KRb3SeS4 (space group R3m) / MACE-MPA-0 (machine-learned potential) (remark: doubtful: the cell and its end members may not have kept one structure) / energy of mixing from Rb4SeS4 and K4SeS4 in the P-43m structure 1.686 meV/atom